Calculated properties

| formula | space group | system | theory | result |
|---|---|---|---|---|
| (1 0 0)-oriented SrLaAuTe2S surface | Cmcm, orthorhombic | terminated by SrLaAuTe2S over SrLaAuTe2S | r²SCAN+rVV10 | filled surface states above valence top 0.12 eV; tensile surface stress averaged over directions 0.3 N/m |
| Sn2TeSe6 | C2/m, monoclinic | H in an interstitial position | DD-RSH-CAM | transition level above valence band (+1/0) 0.63 eV; transition level below conduction band (+1/0) 0.00 eV |